intermetallic Pd3Pt2 in I4/mmm
functional: r²SCAN
Pd 4d projected DOS at the Fermi level (states/eV per Pd atom): 1.36
Pt 5d projected DOS at the Fermi level (states/eV per Pt atom): 1.45

ordered Zr0.5Ti0.5Rh in Cmcm
functional: r²SCAN
Zr 4d projected DOS at the Fermi level (states/eV per Zr atom): 0.41
Ti 3d projected DOS at the Fermi level (states/eV per Ti atom): 0.61
Rh 4d projected DOS at the Fermi level (states/eV per Rh atom): 0.28